Computed values

crystal	space group	case	method	remark	result
GaTaO4	No. 216	-	r²SCAN+D3(BJ)-ATM	-	mean electronic relative permittivity 2.247; long-wavelength refractive index (mean over directions) 1.499; birefringence (extraordinary less ordinary index) 0.000
Cd5PbS4Se2	No. 156	-	DFT (PBEsol)	doubtful	mean electronic relative permittivity 7.020; long-wavelength refractive index (mean over directions) 2.650
K2NaLiZn2Te4	No. 21	-	DFT (PBEsol)	-	mean electronic relative permittivity 6.473; long-wavelength refractive index (mean over directions) 2.544
Cs2NaGaH6	No. 225	fixed Cs2NaInH6 cell	DFT (PBEsol)	doubtful	mean electronic relative permittivity 4.153; long-wavelength refractive index (mean over directions) 2.038
CsKMg2SbAs	No. 44	-	DFT (PBEsol)	doubtful	mean electronic relative permittivity 7.476; long-wavelength refractive index (mean over directions) 2.734
Ba2PbSrO4	No. 65	-	DFT (PBEsol)	-	mean electronic relative permittivity 5.191; long-wavelength refractive index (mean over directions) 2.278
SrMg3SnN4	No. 8	-	DFT (PBEsol)	doubtful	mean electronic relative permittivity 6.540; long-wavelength refractive index (mean over directions) 2.557
Bi2GeO5	Cmc21	-	EV93	-	mean electronic relative permittivity 4.879; long-wavelength refractive index (mean over directions) 2.209
Be2SnZn2Te5	No. 44	-	DFT (r2SCAN)	doubtful	mean electronic relative permittivity 9.315; long-wavelength refractive index (mean over directions) 3.052
Mg5Se2STe2	No. 8	-	DFT (r2SCAN)	-	mean electronic relative permittivity 4.540; long-wavelength refractive index (mean over directions) 2.131
MgCd2SeSTe	No. 8	-	DFT (PBEsol)	doubtful	mean electronic relative permittivity 6.580; long-wavelength refractive index (mean over directions) 2.565
Sr2HfS4	No. 55	[010] axis strained uniaxially by +0.5%	r²SCAN+D3(BJ)	-	mean electronic relative permittivity 5.378; long-wavelength refractive index (mean over directions) 2.319
NaLaScNbO6	R3	-	EV93	-	mean electronic relative permittivity 4.246; long-wavelength refractive index (mean over directions) 2.061; birefringence (extraordinary less ordinary index) -0.045
K2Li4AsSb	No. 25	-	DFT (PBEsol)	doubtful	mean electronic relative permittivity 6.589; long-wavelength refractive index (mean over directions) 2.567
CaPbO3	No. 12	-	EV93	-	mean electronic relative permittivity 4.699; long-wavelength refractive index (mean over directions) 2.168
InGa2AlAs4	No. 160	fixed InGa2AlP4 cell	DFT (PBEsol)	doubtful	mean electronic relative permittivity 11.50; long-wavelength refractive index (mean over directions) 3.391